The reaction AlEt3 → AlEt2* + Et* (AlEt3 = triethylaluminium) at a full inhibitor layer of aniline (bound by aniline → C6H6N* + ½ H2; 2.7 per nm²), less one molecule per cell, on clean W(110) (1.48 nm² supercell) was studied in rev-vdW-DF2//r2SCAN+rVV10 (remark: not checked against measurements), where its transition-state energy (relative to the separated reactants) equals -1.39 eV, its activation barrier (from the adsorbed state) equals 0.32 eV, its shift of the transition-state energy by the inhibitor (inhibited less uninhibited surface, each at its best site) equals 0.87 eV and its reaction energy (from the separated reactants to the adsorbed products) equals -1.87 eV.
The reaction [C5H9O2]* + Mo(CO)6 → [C5H9O2]Mo(CO)5* + CO at a full inhibitor layer of pivalic acid (bound by tBuCOOH → C5H9O2* + ½ H2; 3.9 per nm²) on bare (100) face of TiN (1.78 nm² supercell) was studied in optB88-vdW//r2SCAN+rVV10 (remark: not checked against measurements; from a constrained structure, not a true saddle; the reference layer relaxed to a lower form), where its transition-state energy (relative to the separated reactants) equals 5.16 eV.
The reaction RuO4 → RuO3* + O* on bare Ru(10-10) (0.92 nm² cell) was studied in RPBE//r2SCAN+rVV10 (remark: r2SCAN+rVV10 missed its lab check on barriers; a higher saddle may lie on the way; its electronic state is in doubt; other bonds change too; r2SCAN+rVV10's magnetism here may be an artefact), where its transition-state energy (relative to the separated reactants) equals -4.69 eV.
The reaction [C6H6N]* + GaCl3 → Cl* + [C6H6N]GaCl2 at a full inhibitor layer of aniline (bound by aniline + OH* → C6H6N* + H2O; 4.2 per nm²), less one molecule per cell, on a-HfO₂ with an OH site density of 6.7 sites/nm² (1.19 nm² supercell) was studied in r2SCAN+rVV10 (remark: not checked against measurements; from a constrained structure, not a true saddle; one patch of a glass that a learned potential made), where its transition-state energy (relative to the separated reactants) equals -0.59 eV and its activation barrier (from the adsorbed state) equals 0.60 eV.
The reaction Ru(chd)(CO)3 → Ru(chd)(CO)2* + CO* (Ru(chd)(CO)3 = tricarbonyl(1,3-cyclohexadiene)ruthenium) at a full inhibitor layer of acetylacetone (enol) (bound by Hacac → C5H7O2* + ½ H2; 2.7 per nm²) on bare Cu(111) (1.48 nm² cell) was studied in optB88-vdW//r2SCAN+rVV10 (remark: not checked against measurements; an unconfirmed saddle; the inhibitors move aside, over an unknown barrier), where its transition-state energy (relative to the separated reactants) equals 0.67 eV, its activation barrier (from the adsorbed state) equals 1.16 eV and its shift of the transition-state energy by the inhibitor (inhibited less uninhibited surface, each at its best site) equals 1.16 eV.
Within r2SCAN+rVV10, the reaction O-H* + LaCp3 → O-La(C5H5)2* + CpH (LaCp3 = tris(cyclopentadienyl)lanthanum) at a full inhibitor layer of (dimethylamino)trimethylsilane (bound by SiMe3(NMe2) + H* → SiC3H9* + C2H7N; 2.8 per nm²) on amorphous SiO2 with 4.1 OH per nm² (1.45 nm² cell) (remark: not checked against measurements; a spectator ligand has slipped on or left its metal; one patch of a glass that a learned potential made; the slab has a lower form) is found to have a transition-state energy (relative to the separated reactants) of 2.11 eV, a shift of the transition-state energy by the inhibitor (inhibited less uninhibited surface, each at its best site) of 3.00 eV and a reaction energy (from the separated reactants to the adsorbed products) of 1.68 eV.